First-principles data

hexagonal-diamond germanium was studied in Tersoff (force field), where its elastic constant C44 equals 53.62 GPa.